compound & symmetry & case & method & (S²σ)_max for electron doping (CRTA, τ = 10 fs, T = 600 K) [μW/(cm K²)] & (S²σ)_max for electron doping along the highest-PF axis (CRTA, τ = 10 fs, T = 600 K) [μW/(cm K²)] & n-type PF_best/PF_worst at 600 K and the optimal doping for the best axis & p-type Seebeck coefficient S (CRTA, p = 10²¹ cm⁻³, T = 600 K) [μV/K] & hole conductivity effective mass at p = 10²¹ cm⁻³ and 600 K [m0] & Fermi surface complexity factor at a hole concentration of 10²¹ cm⁻³ and 600 K \\
\hline
CaCdO$_{2}$ & R$\bar{3}$m, no. 166 & temperature: 600, bands: hse06, doping: 21 & Boltzmann transport at a constant relaxation time (r²SCAN's bands fitted to HSE06's, with spin-orbit coupling) & 6.4 & 6.4 & 1.0 & 229 & 1.36 & 9.6 \\